PET-OMat-S (machine-learned potential) predicts that MoGeSi (space group No. 63) has a shear modulus (VRH average) of 140.2 GPa, an aggregate Young's modulus Y (VRH) of 332.5 GPa, a highest Gamma-point phonon wavenumber of the calculated cell of 344.4 cm⁻¹, an isotropic Poisson ratio (VRH) of 0.185, a polycrystalline longitudinal sound velocity of 6.941 km s⁻¹ and a polycrystalline transverse sound velocity of 4.314 km s⁻¹.

SevenNet-l3i5+D3(BJ) (machine-learned potential) predicts that SnHf2SiO8 (space group No. 7) (2/2 superlattice) has an E_form of -2.8 eV per atom.